Relaxed structures from a DFT study of SiCH3 adsorbed on Pt(111)

They can include metastable forms and reference structures, such as a clean host or a free molecule. Learned potentials proposed many of the starting structures, and made any amorphous part.

A slab (CH3Pt76Si), relaxed in rev-vdW-DF2 with the first 38 atoms held:
81
Lattice="12.1874 0 0 -6.0937 10.5546 0 0 0 25" pbc="T T F"
Pt 0 0 6
Pt 4.811 0.555 6
Pt 9.622 1.111 6
Pt 2.245 1.667 6
Pt 7.056 2.222 6
Pt -0.321 2.777 6
Pt 4.49 3.333 6
Pt 9.301 3.889 6
Pt 1.924 4.444 6
Pt 6.735 5 6
Pt -0.641 5.555 6
Pt 4.169 6.111 6
Pt -3.207 6.666 6
Pt 1.604 7.222 6
Pt 6.414 7.777 6
Pt -0.962 8.333 6
Pt 3.849 8.888 6
Pt -3.528 9.444 6
Pt 1.283 9.999 6
Pt 3.207 0.37 8.283
Pt 8.018 0.926 8.283
Pt 0.641 1.481 8.283
Pt 5.452 2.037 8.283
Pt 10.263 2.592 8.283
Pt 2.886 3.148 8.283
Pt 7.697 3.703 8.283
Pt 0.321 4.259 8.283
Pt 5.132 4.814 8.283
Pt -2.245 5.37 8.283
Pt 2.566 5.925 8.283
Pt 7.377 6.481 8.283
Pt 0 7.036 8.283
Pt 4.811 7.592 8.283
Pt -2.566 8.147 8.283
Pt 2.245 8.703 8.283
Pt -5.132 9.258 8.283
Pt -0.321 9.814 8.283
Pt 4.49 10.369 8.283
Pt 1.61 0.185 10.538
Pt 6.418 0.735 10.538
Pt 11.233 1.302 10.539
Pt 3.85 1.85 10.543
Pt 8.665 2.41 10.539
Pt 6.09 3.516 10.538
Pt 8.342 5.183 10.543
Pt 5.768 6.293 10.538
Pt -4.164 7.956 10.537
Pt 5.451 9.072 10.537
Pt -1.917 9.618 10.538
Pt 2.888 10.181 10.544
Pt 1.29 2.973 10.56
Pt -1.271 4.082 10.56
Pt 3.518 4.63 10.56
Pt 0.966 5.739 10.588
Pt -1.592 6.84 10.56
Pt 3.198 7.402 10.559
Pt 0.648 8.505 10.559
Pt 0.016 0 12.832
Pt 4.818 0.564 12.835
Pt 9.627 1.12 12.832
Pt 2.258 1.643 12.844
Pt 7.062 2.231 12.832
Pt -0.323 2.753 12.837
Pt 4.523 3.328 12.844
Pt 9.287 3.882 12.843
Pt 6.743 5.003 12.835
Pt 4.208 6.12 12.837
Pt -3.226 6.683 12.845
Pt 6.422 7.79 12.833
Pt -0.976 8.365 12.839
Pt 3.877 8.911 12.842
Pt -3.525 9.443 12.836
Pt 1.283 10.036 12.844
Pt 1.988 4.372 12.933
Pt -0.725 5.549 12.931
Pt 1.648 7.32 12.928
Si 0.974 5.751 14.473
C 0.972 5.752 16.331
H 0.534 4.813 16.699
H 2.005 5.842 16.699
H 0.378 6.602 16.698

A slab (CH3Pt76Si), relaxed in rev-vdW-DF2 with the first 38 atoms held:
81
Lattice="12.1874 0 0 -6.0937 10.5546 0 0 0 25" pbc="T T F"
Pt 0 0 6
Pt 4.811 0.555 6
Pt 9.622 1.111 6
Pt 2.245 1.667 6
Pt 7.056 2.222 6
Pt -0.321 2.777 6
Pt 4.49 3.333 6
Pt 9.301 3.889 6
Pt 1.924 4.444 6
Pt 6.735 5 6
Pt -0.641 5.555 6
Pt 4.169 6.111 6
Pt -3.207 6.666 6
Pt 1.604 7.222 6
Pt 6.414 7.777 6
Pt -0.962 8.333 6
Pt 3.849 8.888 6
Pt -3.528 9.444 6
Pt 1.283 9.999 6
Pt 3.207 0.37 8.283
Pt 8.018 0.926 8.283
Pt 0.641 1.481 8.283
Pt 5.452 2.037 8.283
Pt 10.263 2.592 8.283
Pt 2.886 3.148 8.283
Pt 7.697 3.703 8.283
Pt 0.321 4.259 8.283
Pt 5.132 4.814 8.283
Pt -2.245 5.37 8.283
Pt 2.566 5.925 8.283
Pt 7.377 6.481 8.283
Pt 0 7.036 8.283
Pt 4.811 7.592 8.283
Pt -2.566 8.147 8.283
Pt 2.245 8.703 8.283
Pt -5.132 9.258 8.283
Pt -0.321 9.814 8.283
Pt 4.49 10.369 8.283
Pt 1.61 0.174 10.538
Pt 6.422 0.746 10.539
Pt 11.23 1.298 10.542
Pt 3.85 1.849 10.535
Pt 1.278 2.962 10.541
Pt 6.102 3.521 10.542
Pt 3.522 4.628 10.537
Pt 5.78 6.289 10.542
Pt 3.202 7.403 10.534
Pt 0.638 8.515 10.542
Pt 5.461 9.065 10.535
Pt -1.921 9.619 10.543
Pt 2.891 10.189 10.536
Pt 8.674 2.426 10.557
Pt -1.286 4.081 10.583
Pt 8.355 5.184 10.582
Pt 0.944 5.737 10.556
Pt -1.606 6.838 10.582
Pt -4.155 7.941 10.555
Pt 0.005 0.001 12.835
Pt 4.813 0.569 12.83
Pt 9.63 1.096 12.836
Pt 2.257 1.674 12.832
Pt 7.055 2.216 12.837
Pt -0.291 2.752 12.844
Pt 4.494 3.333 12.829
Pt 1.95 4.445 12.839
Pt 6.709 5.001 12.843
Pt 4.176 6.121 12.831
Pt 1.628 7.233 12.838
Pt 6.405 7.794 12.839
Pt -0.943 8.371 12.843
Pt 3.856 8.89 12.827
Pt -3.529 9.467 12.84
Pt 1.293 10.002 12.831
Pt 9.275 3.808 12.958
Pt -0.544 5.571 12.954
Pt -3.256 6.747 12.954
Si -2.238 5.38 14.501
C -2.239 5.382 16.36
H -1.591 4.574 16.729
H 8.924 5.226 16.727
H -1.863 6.349 16.726
